DFT results

TaSiC$_2$ in P6$_3$mc, No. 186, substitutional indium on the tantalum site, 1 of 8 replaced
functional: GGA-PBE
a-axis lattice constant: 3.216 Å
c-axis length: 11.20 Å
doped-site bond distance d$_{avg}$, averaged over the 4 nearest neighbours: 2.209 Å
atomic volume change ΔΩ/Ω$_0$: 0.888 %

zinc-blende cadmium sulfide in F-43m, No. 216
functional: GGA-PBEsol
a-axis lattice constant: 5.817 Å
experiment: a = 5.82 Å (zincblende, 300 K)